First-principles data

4H-SiC (space group No. 186), nearest-neighbor Ti_Si–Ga_Si pair, 4H polytype, charge -1, on the Si site with 4 C at 1.89 to 1.90 Å and the Si site with 4 C at 1.88 to 1.89 Å, atom: Ti with 4 C at 1.97 to 2.02 Å, part of the defect | r²SCAN ΔSCF (remark: such values missed their lab check, which had only other elements) | Ti 2p XPS chemical shift vs. Ti on the Si site (q = 0): -0.56 eV | initial-state contribution to the Ti 2p core-level shift relative to substitutional Ti on the Si site in charge state 0: -0.55 eV | final-state contribution to the Ti 2p core-level shift relative to Ti on the Si site in charge state 0: -0.01 eV
cuprite (Cu2O), nearest-neighbor H_i–Na_Cu pair, charge +1, atom: O with 1 H at 0.98 Å, 3 Cu at 1.90 to 1.96 Å and 1 Na at 2.32 Å, 1.0 Å from the defect | PBEsol ΔSCF on r²SCAN geometries (remark: such values missed their lab check) | EB(O 1s) − EB(O 1s, perfect crystal): 2.10 eV
gas-phase reaction SiH2I2 + CH3C(O)OH → SiHI2OC(CH3)(O) + H2 | transition-state theory with Eckart tunneling on ωB97M-V//ωB97X-D3(BJ) (remark: this method missed its lab check on rates) | log₁₀ of the second-order rate constant (cm³ molecule⁻¹ s⁻¹) in the infinite-pressure limit at 100 °C: -26.0 | log₁₀ of the second-order rate constant (cm³ molecule⁻¹ s⁻¹) in the infinite-pressure limit at 200 °C: -23.8 | log₁₀ of the second-order rate constant (cm³ molecule⁻¹ s⁻¹) in the infinite-pressure limit at 300 °C: -22.3 | log₁₀ of the second-order rate constant (cm³ molecule⁻¹ s⁻¹) in the infinite-pressure limit at 400 °C: -21.3
C in an interstitial site at the commensurate NiAl(110)/3C-SiC(111) interface with Si termination on the SiC side, one solute atom per 1.16 nm², matched at 10:14 surface cells, rotated by 10.9°, SiC strained by 1.4% and -0.6% | PBEsol (remark: the same calculation in r2SCAN missed its lab check; an idealized interface, with no sites tried inside the SiC) | Rice-Wang strengthening energy per solute atom (positive = strengthening, negative = embrittling), solute remaining on the NiAl surface: 0.08 eV
O_i defect in amorphous In-Ga-Zn oxide, cation ratio In:Ga:Zn = 10:1:1, at a site where it rests at charge 0 as a peroxide ion, with O bonded to Ga at 1.86 Å, In at 2.40 Å, and O bonded to Zn at 2.19 Å, In at 2.20 Å, In at 2.22 Å, Fermi level at the conduction band minimum, against ½O2 | HSE06 (remark: a learned potential made the glass; not checked against measurements, and a related check on crystals missed; one site in one model; a lower form exists) | formation energy in charge state -2: -0.82 eV
β-Si3N4 (space group No. 176), Re_Si center, charge +2, spin 1/2, about Cs symmetry, nucleus: Si with 4 N at 1.70 to 1.80 Å, 3.09 Å from the atom with the most spin, mean of 2 alike | r²SCAN on HSE06 geometries (remark: the isotropic part lacks core polarization) | ²⁹Si isotropic hf coupling (Axx + Ayy + Azz)/3: -26.9 MHz | silicon-29 dipolar hyperfine coupling constant (A∥ − A_iso)/2: -1.86 MHz
hydroxylated monoclinic-HfO2(-111) carrying 2.3 terminal and 2.3 bridging OH/nm², recoil ejection of O from the surface, kick along the outward normal to the O atom, which has 3 O-Hf bonds to the surface and lies 1.75 Å below the highest atom, 1.31 nm² cell at 0 K, one trajectory after a recoil of 10.97 eV | r²SCAN molecular dynamics | ΔPE at 54.88 fs: 9.25 eV | ΔPE at 66.88 fs: 9.45 eV
AlN, nearest-neighbor V_N–Mg_Al pair, charge +1, spin 1/2, about Cs symmetry, nucleus: N with 4 Al at 1.84 to 1.92 Å, 1.84 Å from the atom with the most spin, mean of 2 alike | HSE06 | integrated p spin density inside the atomic PAW sphere: 0.015 electrons
the reaction Ti(C6H6)2(g) + 2 SiHCl3(g) + 4 H2(g) → TiSi2(s) + 4/3 C6H6(g) + 2 C2H4(g) + 6 HCl(g) | CCSD(T) with measured sublimation enthalpies and rev-vdW-DF2's formation energy of the solid | ΔH_298K for the reaction: 3.20 eV
GaN (0001) face covered with adsorbed hydrogen, reaction GeH4(g) + H* → GeH3* + H2(g) (exchange with a surface group; the molecule's H atom bonds to the surface group's H atom, and the rest of the molecule stays on the surface) at a surface Ga atom, H on three top atoms in four, 1.05 nm² cell | rev-vdW-DF2//r²SCAN+rVV10 (remark: not checked against measurements) | activation barrier from the adsorbed state: 0.95 eV | transition-state energy relative to the separated reactants: 0.38 eV | reverse activation energy from the adsorbed products: 0.72 eV
SiO2 (amorphous, surface OH: 4.1 nm⁻²), band of the bend of OH bonded to Si (the 3rd highest in wavenumber of 3 such; one mode per cell) at the reacting site before the step O-H* + O-Si(nPr)Cl2* → (O)2Si(nPr)Cl* + HCl (earlier: Si(nPr)Cl3 binds at O-H and loses Cl as HCl), 1.5 nm² cell | PBEsol (remark: not checked against measurements; one small patch, and a learned potential made the glass; rough, from few k-points) | IR intensity per cell summed over both in-plane directions: 230 km/mol
zinc-blende InP (space group F-43m), Pd on In's site, net spin 2 μB at charge -1 and 1 μB at charge -2 | DD-r²SCAN (remark: the spin is unsure; such barriers missed their lab check, and real ones can be far lower) | Marcus electron-capture barrier, q = -1: 0.00 eV | non-radiative hole-capture barrier by Marcus theory, starting from charge state -2: 1.93 eV
amorphous In-Zn oxide (In:Zn = 5:1), In atom (neighbours O at 2.07, 2.09, 2.09 and 2.12 Å; nearest metal In at 3.21 Å; 2.21 Å from the defect) at an O vacancy (charge +2; the missing O was bonded to 3 In; nearest metals In at 2.2 Å, In at 2.4 Å, In at 2.7 Å, Zn at 2.9 Å and In at 3.4 Å) | LAK ΔSCF on r²SCAN geometries (remark: not checked against measurements; a learned potential made the glass; without the cell's charged background, about 0.2 eV higher per unit of positive charge) | XPS chemical shift ΔEb of the In 3d level relative to its mean in the defect-free film: 0.74 eV
GaP, nearest-neighbor Si_Ga–Si_Ga pair, charge 0, atom: Si with 3 P at 2.25 to 2.26 Å and 1 Si at 2.54 Å, part of the defect | HSE06 ΔSCF on r²SCAN geometries (remark: such values missed their lab check; one k-point can split like atoms by about 0.3 eV; the frozen core may make Si's shifts 10 to 20% too large) | Si 2p XPS chemical shift vs. Si on the Ga site (q = +1): -1.40 eV
H-covered Ge(111), reaction GeCl4(g) + H* → GeCl3* + HCl(g) (exchange with a surface group; the two bonds swap partners) at a surface Ge atom, 1.25 nm² cell | r²SCAN+rVV10 (remark: not checked against measurements) | energy of the separated products relative to the separated reactants: -0.39 eV
bimolecular gas-phase exchange RuOF4 + Al(CH3)2Cl → RuOClF3 + Al(CH3)2F | PBE0-D3(BJ)//ωB97X-D3(BJ) (remark: not checked against measurements) | relative enthalpy ΔH of the singlet TS in step 2 of 2 at 298 K (separated reactants as zero): -76.3 kJ/mol
Br loss from adsorbed ScBr3 to give ScBr2* and Br* on the Al/Sc termination of Al3Sc(111) after preadsorption of 3.4 CH3CH(CH2)CH3/nm², 1.16 nm² cell | harmonic transition-state theory on rev-vdW-DF2 (remark: this method missed its lab check on clean surfaces' barriers; the barrier may be too high, as the path starts above the reactants' lowest state; the saddle has no imaginary mode on a rigid slab; the layer rearranges into a higher form than its reference, and a lower one may exist; any barrier to entering the layer is left out; may be too fast, as any rise to the separated fragments isn't counted) | decadic logarithm of the reactive sticking coefficient at 300 °C in the absence of blocking by the layer: -0.1
ordered AlSb0.125As0.875 (space group No. 216), F_As center, an ordered alloy, on the 24g site with 4 Al neighbours at a mean 2.47 Å, with the pure elements as reservoirs | HSE06 (remark: not checked against measurements) | defect formation energy E^f for a mid-gap Fermi level: -1.44 eV | q minimizing the formation energy E_f(q) at EF = Eg/2 above the VBM: 0.00 e | energy of formation for net charge +2 with the electron chemical potential at the VBM: -2.66 eV | energy of formation for net charge 0 with the electron chemical potential at the VBM: -1.44 eV
V_O–F complex near the SiO2/GaN(1-100) interface, 0.7 Å into the amorphous SiO2 from interface 1 | r²SCAN (remark: one site in one model; shallow levels aren't counted) | charge state with the lowest formation energy at every Fermi level in the GaN gap: 1 e
Ir(111) with no preadsorbed species, band of the wag of CH2 bonded to C and Ir (mixed with the rock of CH3 bonded to C; 2 modes per cell) at the reacting site after the step ZnEt* → Zn* + Et* (earlier: ZnEt2 dissociates at its bond to Et), 1.0 nm² cell | PBEsol (remark: not checked against measurements; the product may have lower forms) | IR band intensity per simulation cell (electric field along the surface normal): 1.6 km/mol
sinoite (Si2N2O), Co_Si center, net spin 5 μB at charge 0 and 4 μB at charge -1 | DD-r²SCAN (remark: such values missed their lab check) | vertical emission energy for radiative capture of an electron by the defect in charge state 0: 5.49 eV | optical ionization energy (vertical) for electron detrapping from charge -1: 6.98 eV | vertical PL energy, valence band hole captured by the defect at q = -1: 1.07 eV | Franck-Condon photoionization energy for hole release from charge 0: 2.56 eV
α-Al2O3 (space group R-3c), C on Al's site next to Si on Al's site, in its lowest form at each charge | DD-r²SCAN (remark: not checked against measurements) | transition level ε(2+/+) measured from the VBM: 5.27 eV | pressure coefficient of the energy separation from the VBM up to the (+2/+1) level: -17 meV/GPa | pressure coefficient of EC − ε(+2/+1): 67 meV/GPa
reaction Ru(PhEt)(chd)* → Ru(chd)* + PhEt* on Ru(10-15) precovered with 5.9 CO per nm², 1.69 nm² cell, PhEt: ethylbenzene, chd: 1,3-cyclohexadiene | rev-vdW-DF2 | Ru–C distance in the transition state, breaking bond: 3.09 Å | ν_imag of the transition state (magnitude, slab frozen): 36 cm⁻¹ | net Bader charge of the adsorbate at the transition state: -0.11 e | ΔE_ZPE‡ for the forward reaction: 0.01 eV
Al2Lu (space group No. 227), nearest-neighbor V_Lu–O_i pair | RPBE + defect scattering theory (remark: not checked against measurements) | residual resistivity per atomic percent in the dilute limit: 39.4 μΩ cm per at.%
polar o-phase (Pca21) ZrO2 (001) film with 6 layers of metal ions and vacuum on both sides, polar axis c, 1×2 cell, with 2 × (OH⁻ added on the positive face and H⁺ added on the negative face), doped with 2 Sc for Zr and 1 O vacancy per 53 Å² cell, dopants in the outermost cation layer at the polarization's negative face | one-shot HSE06 on r²SCAN+rVV10 orbitals and geometries (remark: not checked against measurements) | Sc substitution energy, bixbyite-structure Sc2O3 consumed and monoclinic ZrO2 produced: -0.158 eV per Sc
Si-N bond-breaking reaction in wet etching of silicon nitride by aqueous F⁻ (cluster model Si(NH2)2(OH)-NHSiH3), no further explicit waters, etchant at 1 mol/L, associative path | ωB97M-V/SMD//B3LYP-D4 (remark: this method missed its lab check; the change with temperature is unreliable; with so few waters the barrier may be far off; ωB97M-V's Si-N barriers are far below those from measured etch rates) | Gibbs free energy of activation ΔG‡ at 80 °C for the greatest climb from the reactants or any previously reached minimum: 72.1 kJ/mol | log10 of the Eyring rate constant per bond (s⁻¹) at 80 °C and 1 M etchant: 2.2
a-GaZnO (Ga:Zn = 1:2), O atom (bonded to 4 Zn; 2.91 Å from the defect) at an O vacancy holding two H (charge 0; as two H on metals; the missing O was bonded to 4 Zn; nearest metals Zn at 1.6 Å, Zn at 1.8 Å, Zn at 2.3 Å, Zn at 2.6 Å and Zn at 3.4 Å) | r²SCAN (remark: such values missed their lab check; a learned potential made the glass) | nuclear quadrupole coupling constant C_Q of ¹⁷O: 1.80 MHz | η (EFG): 0.65
InGaZnO4 (space group No. 10), nearest-neighbor V_In–Sn_Ga pair, with its cations ordered, on the In site with 6 O neighbours at a mean 2.19 Å, net spin 2 μB at charge 0 and 1 μB at charge -1 | HSE06 + one-dimensional multiphonon theory (remark: one charge is never the lowest (negative U); the same atoms are lower as another defect; the carrier changes its orbital on the way; from an extrapolated curve; such values missed their lab check badly, and real capture can be far faster) | direct nonradiative multiphonon electron capture cross section at room temperature, initial charge state 0: 1.4e-17 cm² | direct nonradiative multiphonon electron capture cross section at T = 150 K, initial charge state 0: 5.6e-18 cm² | direct nonradiative multiphonon electron capture cross section at T = 450 K, initial charge state 0: 2.5e-17 cm² | electron capture coefficient Cn at room temperature by direct multiphonon capture, initial charge state 0: 3.2e-10 cm³/s | activation energy of the electron capture cross-section near 300 K, charge state 0: 0.04 eV
F diffusion into the Si-terminated PtSi(011) surface, axes b < a < c, 1.3 F atoms/nm², from its most stable site on the surface to that up to 2.37 Å deep | RPBE on rescaled rev-vdW-DF2 geometries (remark: not checked against measurements; the saddle leads to a state with a displaced host atom) | overall classical barrier height (ZPE excluded): 4.55 eV
a-InGaO (In:Ga = 1:2), In atom (bonded to 4 O; 3.12 Å from the defect) at interstitial H (charge -1; as H on metal; nearest metals In at 1.7 Å, In at 2.3 Å, Ga at 3.0 Å, In at 3.1 Å and Ga at 3.1 Å) | HSE06 on r²SCAN geometries (remark: such values missed their lab check, which had only other elements; a learned potential made the glass; usually not the lowest form at this charge) | ¹¹⁵In quadrupolar coupling constant C_Q: -313 MHz
Si, nearest-neighbor S_Si–Pt_Si pair, charge -2, atom: Si with 1 S at 2.10 Å, 2 Si at 2.34 to 2.35 Å and 1 Pt at 2.41 Å, 2.1 Å from the defect | r²SCAN ΔSCF (remark: such values missed their lab check; one k-point can split like atoms by about 0.3 eV; the frozen core may make Si's shifts 10 to 20% too large) | EB(Si 2p) − EB(Si 2p, perfect crystal): -0.39 eV | initial-state contribution to the Si 2p core-level shift relative to the perfect crystal: -0.37 eV | final-state contribution to the Si 2p core-level shift relative to the perfect crystal: -0.02 eV
amorphous solid Ti72Si18C10, melt-quenched, atoms at rest | PBEsol + Kubo-Greenwood (remark: the same calculation in r2SCAN missed its lab check on glasses; a learned potential made the glass) | ρ_res: 187 μΩ-cm